First-principles data

Within DD-r2SCAN, a substitutional Ni impurity at the Ti site in tetragonal TiSrO₃ (total magnetic moment 1 μB for q = -1 and 2 μB for q = -2) (remark: one charge is never the lowest (negative U); depends on the cell's size; may include a distortion of the host itself; such values missed their lab check) is found to have a vertical emission energy if radiative (electron capture at charge -1) of 1.52 eV and a vertical photoionization energy (hole release from charge -1) of 2.23 eV.